{"compound": "Hf5C4O", "space_group": "No. 166", "method": "SevenNet-0 (machine-learned potential)", "atomic volume [Å3/atom]": 12}